Within rev-vdW-DF2//r2SCAN+rVV10, the reaction La* + F* + SiCl4(g) → LaCl* + SiFCl3(g) at a top La atom (originally bonded to 9 F) on LaF₃(0001) (1.33 nm² cell) (remark: not checked against measurements) is found to have a reaction energy of the ligand's uptake of -0.58 eV.
Within r2SCAN+rVV10, the reaction Zr(OCH3)* + CH3OH(g) → Zr(OCH3)2* + H* (on O) at a top Zr atom (originally bonded to 6 O) on bare monoclinic ZrO2(-111) (1.33 nm² cell) (remark: not checked against measurements) is found to have a reaction energy of the ligand's uptake of -1.52 eV.
Within HSE06-D3(BJ)//r2SCAN+rVV10, the reaction Al* + F* + HNMe2(g) → Al(NMe2)* + HF(g) at a top Al atom (originally bonded to 3 O and 3 F) on fluorinated α-Al2O3(0001), with 15.3 F per nm² (1.37 nm² cell) (remark: not checked against measurements) is found to have a reaction energy of the ligand's uptake of 1.82 eV.
The reaction Zr* + F* + Si(CH3)3(OCH3)(g) → Zr(OCH3)* + SiF(CH3)3(g) at a top Zr atom (originally bonded to 6 F) on β-ZrF₄ (-111) surface (1.80 nm² cell) was studied in HSE06-D3(BJ)//r2SCAN+rVV10 (remark: not checked against measurements), where its reaction energy of the ligand's uptake equals -0.46 eV.
Within RPBE//r2SCAN+rVV10, the reaction In(dmae)2* + Hdmae(g) → In(dmae)3* + H* (on O) (dmae = 2-dimethylaminoethoxide) at a top In atom (originally bonded to 5 O) on In₂O₃ (bixbyite), (111) surface, no adsorbates (1.78 nm² cell) (remark: not checked against measurements; a state may be metastable; crowded by its periodic images; the last uptake includes an O atom's return to its site) is found to have a reaction energy of the ligand's uptake of 1.11 eV.
Within rev-vdW-DF2//r2SCAN+rVV10, the reaction Si* + F* + CH3OH(g) → Si(OCH3)* + HF(g) at a top Si atom (originally bonded to 3 O and 1 F) on low-cristobalite SiO₂(101) with 4.9 F per nm² (1.63 nm² cell) (remark: not checked against measurements) is found to have a reaction energy of the ligand's uptake of 0.23 eV.
Within ωB97M-V//r2SCAN+rVV10, the reaction AlH* + F* + H2(g) → AlH2* + HF(g) at a top Al atom (originally bonded to 5 F) on α-AlF₃ (11-20) (1.39 nm² cell) (remark: not checked against measurements) is found to have a reaction energy of the ligand's uptake of 2.30 eV.
Within HSE06-D3(BJ)//r2SCAN+rVV10, the reaction Si* + F* + Ga(NMe2)3(g) → Si(NMe2)* + GaF(NMe2)2(g) at a top Si atom (originally bonded to 3 N and 1 F) on β-Si3N4(0001) with 6.0 F and 6.0 NH per nm² (1.50 nm² cell) (remark: not checked against measurements) is found to have a reaction energy of the ligand's uptake of 0.17 eV.